Computed values

- reaction Ir(EtCp)(cod)* → Ir(EtCp)* + cod* on Ir(111) precovered with 0.6 (EtCp) per nm², 1.61 nm² cell, cod: 1,5-cyclooctadiene: harmonic transition-state theory on rev-vdW-DF2 (remark: this method missed its lab check on clean surfaces' barriers; a lower path, on which other bonds change too, may exist; DFT didn't follow the whole path; may be too fast, as any rise to the separated fragments isn't counted) 200 °C forward rate constant, log10(k/s⁻¹) -6.1, 300 °C forward rate constant, log10(k/s⁻¹) -2.6, 400 °C forward rate constant, log10(k/s⁻¹) -0.2, decadic logarithm of the reactive sticking coefficient at 300 °C in the absence of blocking by the layer -9.7
- N2H4* → 2 NH2* on CO-precovered Ru(0001) (9.8 CO/nm²), 1.02 nm² cell: harmonic transition-state theory on rev-vdW-DF2 (remark: this method missed its lab check on clean surfaces' barriers) 200 °C forward rate constant, log10(k/s⁻¹) 6.2, 300 °C forward rate constant, log10(k/s⁻¹) 7.5, 400 °C forward rate constant, log10(k/s⁻¹) 8.4, log10 kb (s⁻¹ per site, unit coverages) at 300 °C -3.4